Q: What does GGA-PBEsol give for randomly distributed substitutional Ge on Si sites in TiSi2 (space group Fddd) (Si-site fraction 9%, overall site fraction 6.2/100)?
A: The shortest distance from Ge to the nearest Ge is 2.61 Å, the shortest distance from Ge to the nearest Ti is 2.54 Å, the shortest distance from Ge to the nearest Si is 2.54 Å, the shortest distance from Ti to the nearest Ti is 3.14 Å, the shortest distance from Ti to the nearest Si is 2.52 Å and the shortest distance from Si to the nearest Si is 2.47 Å.